DFT results

When Na2AgAsS4 in I-4 is calculated with PBEsol, the C13 is 23.52 GPa, the C33 is 30.70 GPa, the C44 is 10.63 GPa and the polycrystalline longitudinal sound velocity is 3.692 km/s.